* Sn3TeSSe4, freestanding sheet: PET-OMat-S (machine-learned potential) enthalpy of mixing from the two-dimensional end members Sn3S2Se4 and Sn3Te2Se4 of the same structure type 12.26 meV atom⁻¹